CsCl-type RuSi was studied in DFT (LDA), where its enthalpy of formation equals -0.68 eV atom⁻¹. Experimentally, RuSi (phase not stated) has a formation enthalpy of -84.5 kJ/mol (298 K).
Within SevenNet-l3i5 (machine-learned potential), NiWMoAl (F-43m) is found to have an enthalpy of formation of 0.00 eV atom⁻¹.
Within DFT-PBE, Mg2CdZnO4 (Amm2) is found to have an enthalpy of formation of -1.90 eV atom⁻¹.
Within PBE+U, K2V2O5F2 (C2/c) is found to have an enthalpy of formation of -2.60 eV atom⁻¹.